{"compound": "hydroxylated α-cristobalite SiO2(101) with 4.9 single silanols per nm²", "system": "reaction O-AlMe(OiPr)* + H2O + H2O → O-Al(OH)(OiPr)* + CH4 + H2O (co-reactant's ligand exchange; following O-H* + AlMe2(OiPr) → O-AlMe(OiPr)* + CH4; the grafted Al is bonded to one O and one OH of the surface), lateral cell area of 1.63 nm²", "method": "r2SCAN+rVV10", "ΔE_ZPE of the intrinsic activation barrier (adsorbed state → TS) [eV]": -0.10, "zero-point energy correction to the transition-state energy relative to the separated reactants [eV]": 0.12, "zero-point correction to the co-adsorption energy of both molecules before reaction [eV]": 0.23, "change in the reaction energy on including ZPE, for separated reactants going to separated products [eV]": 0.04}
{"compound": "clean Si(001)-2×1, with its top layer of Ge", "system": "reaction SiHCl3(g) → SiHCl2* + Cl* (dissociative adsorption; the two halves go to the two atoms of one dimer) at whichever two nearby dimer atoms give the lowest path (bare Ge and bare Ge), 2.36 nm² cell", "method": "r2SCAN+rVV10", "ΔE_ZPE of the intrinsic activation barrier (adsorbed state → TS) [eV]": -0.02, "zero-point energy correction to the transition-state energy relative to the separated reactants [eV]": -0.01, "zero-point energy correction to the adsorption energy before reaction [eV]": 0.01, "zero-point vibrational energy (ZPVE) correction to the reaction energy of the product relative to the separated reactants [eV]": 0.01}